r2SCAN+D3(BJ) gives a freestanding sheet of Fe3GeTe2 (FGT) (space group P63/mmc, hexagonal) (2L) a density of states within about 0.2 eV of the Fermi energy of 0.424 states/eV per atom, a spin polarisation near the Fermi level of 24.52 % and a maximum site-projected spin moment of 2.828 μ_B.
HSE06 hybrid DFT predicts that the (001) surface plane of Au1 Pd3 Sn1 (space group C2/c, monoclinic) (t_film = 4.6 Å) has a density of states within about 0.2 eV of the Fermi energy of 0.251 states/eV per atom.